* tetragonal Ag2AuGeTe4 in I-42m: r2SCAN+rVV10 mean Bader charge (Ag) 0.11 e, mean Bader charge (Au) -0.24 e, mean Bader charge (Ge) 0.42 e, mean Bader charge (Te) -0.10 e
* tetragonal CrFe2Ni in I-4m2: r2SCAN mean interband ε2 from 800 to 2500 nm 36
* orthorhombic BaCoAs2 in Fmm2: r2SCAN field gradient Vzz (Ba) -8.76 ×10²¹ V/m², field gradient's asymmetry (Ba) 0.03, quadrupole coupling size (Ba) 50.0 MHz, highest NQR line (Ba) 25.0 MHz, field gradient Vzz (Co) -3.16 ×10²¹ V/m², field gradient's asymmetry (Co) 0.53
* triclinic C14H14O3S in P-1: r2SCAN+rVV10 shifted to the HSE06 gap refractive index at long wavelengths 1.82, electronic permittivity 3.31, refractive index at 589 nm 1.90, birefringence at long wavelengths 0.460, birefringence at 589 nm 0.607, Abbe number 11
* SrCaPd2As2 in P-3m1: r2SCAN reflectance (450 nm) 39 %, reflectance (550 nm) 45 %, reflectance (633 nm) 37 %, reflectance (650 nm) 34 %
* tetragonal LiCePO in P4/nmm: r2SCAN volume 16.1 Å³/atom
* cubic WMo3 in Fm-3m: r2SCAN unscreened plasma energy of free electrons 7.39 eV, lowest plasmon 10.89 eV, sunlight absorbed by an opaque piece 35 %, daylight through a 10 nm film 15 %, mean interband ε2 from 800 to 2500 nm 24
* triclinic C9H7IN2O in P-1: r2SCAN with spin–orbit coupling valence spin splitting 0.00 meV, valence spin splitting coefficient α 0.00 eV Å, conduction spin splitting 0.00 meV, conduction spin splitting coefficient α 0.00 eV Å
* YRhPtZn in F-43m: r2SCAN permittivity at 633 nm (ε1) -5.2, permittivity at 633 nm (ε2) 16
* Ba2TmInSe5 in Cmc21: r2SCAN+rVV10 hole mass (along b) 0.55 m_e, hole mass (along c) 2.3 m_e, hole mass (along a) 2.4 m_e
* BaCu2GeSe4 in P3121: r2SCAN+rVV10 electron density of states mass 0.14 m_e, effective density of conduction states at 300 K 1.3e+18 per cm³, distance to the next conduction band 0.63 eV, hole mass 0.91 m_e, hole density of states mass 1.2 m_e, effective density of valence states at 300 K 3.2e+19 per cm³
* orthorhombic Y4RuGe8 in Pmm2: r2SCAN mean Bader basin volume (Y) 15.7 Å³, mean Bader basin volume (Ru) 20.1 Å³, mean Bader basin volume (Ge) 23.4 Å³